Calculated properties

According to r²SCAN+U, BaCu$_{2}$V$_{2}$O$_{8}$ (I$\bar{4}$2d) has a rigidity modulus of 39 GPa and an E of 98 GPa. According to r²SCAN+rVV10, SrNi$_{2}$As$_{2}$ (I4/mmm) has a rigidity modulus of 32 GPa and an E of 82 GPa. According to r2SCAN, Co$_{7}$Si$_{16}$Sb (Fm$\bar{3}$m) has a rigidity modulus of 66 GPa and an E of 174 GPa. According to r2SCAN, HfTa$_{5}$Nb$_{6}$ (Immm) has a rigidity modulus of 43 GPa and an E of 120 GPa.